## ordered AgGa2AsSe0.5S1.5 [#5]
DFT (PBEsol) results
average distance between Se and its 4 nearest neighbours: 2.542 Å
average distance between S and its 4 nearest neighbours: 2.414 Å

## Ag2HgOSe3Si [#8]
HSE06 hybrid DFT results
average distance between Se and its 4 nearest neighbours: 2.572 Å

## ordered Cu2ZnGeS2Te1.5Se0.5 [#1]
HSE06 hybrid DFT results
average distance between Se and its 4 nearest neighbours: 2.476 Å

## ordered Hg0.2Zn0.8Se0.6S0.2Te0.2 [#6]
DFT (PBEsol) results
average distance between Se and its 4 nearest neighbours: 2.473 Å
average distance between S and its 4 nearest neighbours: 2.397 Å

## Cd6Se5Te [#1]
DFT (PBEsol) results
average distance between Se and its 4 nearest neighbours: 2.666 Å

## MnS2Se2Y2 [#74]
DFT (PBEsol) results
average distance between Se and its 4 nearest neighbours: 2.745 Å

## Cu2LiS2Se2Ta [#3]
DFT (PBEsol) results
average distance between Se and its 4 nearest neighbours: 2.495 Å
average distance between S and its 4 nearest neighbours: 2.349 Å

## MgSSe3Ta2 [#31]
r2SCAN meta-GGA results
average distance between Se and its 4 nearest neighbours: 2.629 Å

## ordered Cd0.8Zn0.2Se0.6S0.2Te0.2 [#5]
r2SCAN meta-GGA results
average distance between Se and its 4 nearest neighbours: 2.628 Å

## ordered ScZrSe0.5S2.5 [#6]
r2SCAN meta-GGA results
average distance between Se and its 4 nearest neighbours: 2.712 Å
average distance between S and its 4 nearest neighbours: 2.598 Å